Computed values

We ran HSE06+D3 on indium dibromide (space group Pnna, orthorhombic) and found that its net spin moment is 0.00 μ_B/atom.